Ag$_3$SnCl$_2$F$_6$ (#12) | HSE06 hybrid DFT | calculated E$_g$: 0.00 eV